DFT results

crystal & space group & method & result \\
\hline
KCeSe$_{2}$ (potassium cerium selenide) & R$\bar{3}$m & r2SCAN+rVV10 & hole effective density of states (Nv) at 300 K 2.7e+21 cm^-3; energy separation to the next valence band of the same spin 1.61 eV; separation of the valence-band edges of the two spin channels 1.56 eV \\
SrCaBiAmO$_{6}$ & P$\bar{1}$ & DFT (r2SCAN) & energy above hull (E$_{hull}$) 40 meV atom⁻¹; cohesive energy per atom 5.08 eV atom⁻¹; crystal density 7.43 g/cm^3; formation energy E$_{f}$ calculated with spin–orbit coupling (SOC) -2.540 eV atom⁻¹ \\
Ba-Pd-Cu compound BaPd$_{3}$Cu$_{2}$ & P6/mmm & DFT (r2SCAN) & shortest Pd–Cu bond length 2.59 Å; shortest Ba–Cu bond length 3.22 Å \\
C$_{26}$H$_{10}$F$_{8}$ & P$\bar{1}$ & r2SCAN+rVV10 & mean Bader charge on carbon atoms 0.18 e; mean Bader charge on hydrogen atoms 0.06 e; mean Bader charge on fluorine atoms -0.67 e \\